Computed values

a free-standing (100) film of 6 cation layers cut from polar orthorhombic (Pca21) HfO2, polar axis c, 1×2 cell, bare, doped with 2 Dy for Hf and 1 O vacancy per 51 Å² cell, dopants in the middle layers by LDA on r2SCAN+rVV10 geometries (remark: not checked against measurements; the doped film is only metastable; includes a rearrangement of a face) → solution energy per Dy from bixbyite-type (C-type) Dy<sub>2</sub>O<sub>3</sub>, precipitating monoclinic HfO<sub>2</sub> 0.542 eV per Dy, magnitude of the dopant-induced change in the vacuum potential step across the slab 0.37 eV